1. clean Ru(0001), reaction SiH3(NiPr2) → SiH2(NiPr2)* + H* (SiH3(NiPr2) = (diisopropylamino)silane) at a full inhibitor layer of aniline (bound by aniline → C6H6N* + ½ H2; 1.9 per nm²), 1.57 nm² cell: r2SCAN+rVV10 TS bond length of the reacting Si–H pair 2.22 Å, TS bond length of the reacting Si–Ru pair 2.41 Å, TS bond length of the reacting H–Ru pair 1.64 Å
2. clean Mo(110), reaction SiH2(NEt2)2 → SiH(NEt2)2* + H* (SiH2(NEt2)2 = bis(diethylamino)silane) at a full inhibitor layer of aniline (bound by aniline → C6H6N* + ½ H2; 2.6 per nm²), 1.54 nm² cell: r2SCAN+rVV10 TS bond length of the reacting Si–H pair 2.25 Å, TS bond length of the reacting H–Mo pair 2.27 Å